Computed values

Crystal  Theory  Remark  Result
reaction NH3* + Br* → NH2* + HBr* on Al-terminated Al3Ta(110)  harmonic transition-state theory on optB88-vdW//rev-vdW-DF2  the same calculation in rev-vdW-DF2 missed its lab check on barriers  log10 of the site-normalized backward rate constant in s⁻¹ at unit coverages, 300 °C 9.3
gas-phase IrCl3Br fragmenting into IrCl3 and atomic bromine  PBE0-D3(BJ)//ωB97X-D3(BJ)  not checked against measurements; a ground state's spin is unsure  bond dissociation energy (BDE) at 0 K 1.88 eV